Calculated properties

crystal & symmetry & case & functional & remark & result & observed \\
\hline
2H-tungsten ditelluride & - & - & rVV10 & - & bulk modulus 41 GPa & - \\
SrCa$_{2}$YPt & P2/m, #10 & $\mathrm{W_{Sr}}$ defect, substituted fraction x = 1/6 & PET-OMat-S (machine-learned potential) & - & energy of substitution 3.92 eV & - \\
BaI$_{2}$O$_{6}$ & C2/c, #15 & - & SevenNet-l3i5 (machine-learned potential) & doubtful: it relaxed to a cell whose proportions differ from the given one's by over 8% & ΔE$_{f}$ -1.12 eV atom⁻¹ & formation enthalpy -997.5 kJ/mol (298 K) \\
LaCrOSe$_{2}$(0 1 0) surface & C2/m, #12 & 7.7 Å thick layer & r2SCAN+rVV10 & - & IP 3.68 eV & - \\
SrHN & Cmcm & (001) surface, 13.6 Å film & TM & - & IP 2.61 eV & - \\
ordered Cs$_{0.5}$K$_{0.5}$C & Pnma, #62 & - & LDA & - & computed min. direct gap 3.265 eV & - \\
Pb$_{3}$CdS$_{2}$Se$_{2}$ & R3m, #160 & $\mathrm{Cl_{S}}$ defect (next to 3 Cd and 3 Pb), substituted fraction x = 1/8 & r²SCAN & - & a-axis lattice constant 4.219 Å; c lattice constant 41.39 Å; average nearest-neighbor distance at the 6-coordinate dopant site 3.043 Å; volume change per atom 0.987 % & - \\
Co$_{3}$Si(1 0 0) surface & Pmmn, #59 & 7.9 Å thick layer & r2SCAN+rVV10 & - & vacuum work function 4.91 eV & - \\
Sc4AgZn2In & R-3m & Mg substituting for Zn, 1 in 8 & SevenNet-l3i5 (machine-learned potential) & - & energy of substitution 0.45 eV & - \\
Mn$_{4}$RuCo$_{3}$ & Pmmm, #47 & $\mathrm{Zn_{Co}}$ defect (site 1 of 2), substituted fraction x = 1/12 & PET-OMat-S (machine-learned potential) & - & energy of substitution 0.23 eV & - \\
TaWMo$_{3}$ & I4mm, #107 & - & SevenNet-0 (machine-learned potential) & - & elastic modulus C$_{44}$ 14.80 GPa; Poisson's ratio ν$_{H}$ in the Hill approximation 0.451 & - \\
V$_{6}$RhPt & Pm$\bar{3}$, #200 & - & HISS & - & near-Fermi-level density of states (DOS, window half-width ≈ 0.4 eV) 0.628 states/eV per atom & - \\
In$_{3}$Al$_{3}$As$_{2}$Sb$_{4}$ & Cm, #8 & - & PBEsol & - & ΔE$_{f}$ -0.11 eV atom⁻¹ & - \\
Mo$_{3}$VS$_{5}$Se$_{3}$ & P3m1, #156 & $\mathrm{Se_{i}}^{0}$ defect, supercell size: 36 atoms, reference: pure elements & r2SCAN+D3(BJ) & - & energy of formation 1.88 eV & - \\
CoPdNi$_{2}$ & P3m1, #156 & - & PBEsol+DMFT & - & largest screened d-shell local moment in the paramagnetic phase 1.365 μ_B; largest instantaneous d-shell moment m$_{inst}$ 1.808 μ_B; mass enhancement factor 2.911 & - \\
Cd$_{2}$Zn$_{4}$STe$_{2}$Se$_{3}$ & Cm, #8 & - & HSE06 & - & mean Te–neighbor distance (4 nearest neighbors) 2.665 Å; mean Se–neighbor distance (4 nearest neighbors) 2.545 Å & - \\